When Pt substituting for Ni (next to 6 Au and 6 Ni) in Ni7Au2 (space group P-31m) (1 in 21) is calculated with DFT (PBEsol), the electronic DOS in a window of about ±0.4 eV centered on the Fermi energy is 1.453 states/eV per atom, the spin polarization around the Fermi energy is -64.11 % and the largest on-site spin moment is 0.675 Bohr magnetons.
We ran r2SCAN+D3(BJ) on monoclinic HfZrTi$_2$S$_4$Se$_4$ (space group #12) and found that its electronic DOS in a window of about ±0.4 eV centered on the Fermi energy is 0.300 states/eV per atom and its mixing enthalpy with respect to P$\bar{3}$m1 HfTiS$_2$Se$_2$ and P$\bar{3}$m1 ZrTiS$_2$Se$_2$ is 0.308 meV atom⁻¹.
We ran DFT (r2SCAN) on a magnesium dopant on a manganese site in cubic TiMn$_2$ (space group #227) (1 out of 16) (remark: doubtful) and found that its electronic DOS in a window of about ±0.4 eV centered on the Fermi energy is 0.867 states/eV per atom, its spin polarization around the Fermi energy is -9.81 %, its total magnetic moment per cell is 15.14 Bohr magnetons and its largest on-site spin moment is 2.782 Bohr magnetons.
When a neutral Sb vacancy in Ca4Au3Sb (space group I4/mmm) (32-atom cell) is calculated with DFT (r2SCAN), the electronic DOS in a window of about ±0.4 eV centered on the Fermi energy is 0.471 states/eV per atom.